DFT results

With r2SCAN on r2SCAN+rVV10 geometries, we obtain for 2H-WSe₂ (space group P63/mmc) with Br replacing 2.08% of the Se atoms (6.7×10²⁰ cm⁻³) (layered bulk, neutral dopants in a periodic supercell, undoped r2SCAN+rVV10 lattice parameters, without SOC) (remark: not checked against measurements; one dopant per cell can't show mixed charge states) a number of free electrons per dopant atom of 1.
With rev-vdW-DF2, we obtain for the reaction Al(iPr-amd)(CH3)2* → Al(CH3)2* + iPr-amd* on Co(0001) (iPr-amd: N,N'-diisopropylacetamidinate) (remark: this method missed its lab check; the barrier may be far too high, as the path may not begin at the reactant's lowest pose; only an estimate, as no saddle converged) a forward activation barrier from the adsorbed reactant of 1.03 eV and an Ea,app (from the gas-phase reactant) of -0.06 eV.
Calculations on a Ga atom (bonded to 1 O at 1.89 Å, 1 Cl at 2.26 Å and 2 As at 2.45 to 2.53 Å; bonded to the added Cl; 0.6 Å into the In0.5Ga0.5As from the interface) at a Ga dangling bond (backed by two As and one O) with added Cl (charge 0; 0.1 Å into the In0.5Ga0.5As from the interface) in a stack of Al₂O₃ on the cation-terminated In₀.₅Ga₀.₅As(001) surface with r2SCAN ΔSCF on HSE06 geometries (remark: atoms' shifts narrowly missed their lab check; one small model of the interface; the alloy is an ordered stand-in) yield a Ga 2p binding energy minus its average over interior sites of the In₀.₅Ga₀.₅As without the defect of 0.52 eV.
Calculations on the aqueous conversion of [WO2(C2HO4)(C2O4)(H2O)]⁻ (distorted octahedral, singlet, ligand bound by 3 carboxyl O, protonated at carboxyl O) to [WO2(C2HO4)(C2O4)]⁻ (octahedral, singlet, ligand bound by 4 carboxyl O, protonated at carboxyl O) (balanced by liquid water; ligand, in any protonation state: oxalate) with r2SCAN-D4/SMD//B3LYP-D4 with no outer waters (remark: not checked against measurements) yield a ΔG° at 25 °C of -10.8 kJ mol⁻¹.
With RPBE, we obtain for an ordered alloy formed by replacing 1 out of every 16 Mo atoms with Cu in molybdenum (Mo) (#229) (uncharged Mo₁₅Cu ordered cell, symmetry Pm-3m, pulled along [100] under uniaxial stress) a true tensile stress σ at ε = 12.5% of 21.6 GPa, a true tensile stress σ at ε = 13.8% of 21.1 GPa and a true tensile stress σ at ε = 15% of 20.1 GPa.
With r2SCAN on r2SCAN+rVV10 geometries, we obtain for an m-Hf₀.₅Zr₀.₅O₂ (1̄11) slab in vacuum (P21/c, 6 cation layers) (Hf and Zr in alternate planes, with 2 H2O taken up on each face, doped with 2 N for O and 1 O vacancy per 44 Å² cell, dopants in the outermost cation layer at the face with the higher vacuum level before doping) (remark: not checked against measurements) a nitrogen doping energy ΔE for film + NH₃ → doped film + H₂O of 1.196 eV per N.
With DFT (r2SCAN), we obtain for hafnium oxide (HfO₂) (#29) (polar o-phase (b < c < a setting), (110)[001] shear, remaining stresses relaxed) a length of the most stretched Hf–O bond at 0% shear strain of 2.235 Å, a length of the most stretched Hf–O bond at 1.4% shear strain of 2.252 Å, a length of the most stretched Hf–O bond at 3.5% shear strain of 2.283 Å, a length of the most stretched Hf–O bond at 5.2% shear strain of 2.317 Å, a length of the most stretched Hf–O bond at 6.1% shear strain of 2.338 Å and a length of the most stretched Hf–O bond at 7% shear strain of 2.363 Å.
Calculations on a C atom (bonded to 2 C and N) of intact adsorbed aniline on hydroxylated α-Al2O3(1-102), with 4.1 terminal OH and 4.1 bridging OH per nm² (coverage 0.82 per nm²) with PBEsol ΔSCF on r2SCAN+rVV10 geometries yield a C 1s BE (vs. E_vac of the adsorbate-free surface, one-point calibration to experiment) of 290.88 eV.